We ran binary-encounter-Bethe (BEB) theory on Hartree-Fock orbitals with an ωB97M-V threshold on gaseous La(iPr-fmd) (name: (N,N'-diisopropylformamidinato)lanthanum) (remark: not checked against measurements; Hartree-Fock's electronic state may differ from DFT's; a ground state's spin is unsure) and found that its electron-impact ionization rate constant (Maxwellian EEDF, Te = 2 eV) is 1.2e-14 m³/s, its electron-impact ionization rate constant (Maxwellian EEDF, Te = 3 eV) is 3.6e-14 m³/s, its electron-impact ionization rate constant (Maxwellian EEDF, Te = 5 eV) is 1e-13 m³/s and its electron-impact ionization rate constant (Maxwellian EEDF, Te = 10 eV) is 3e-13 m³/s.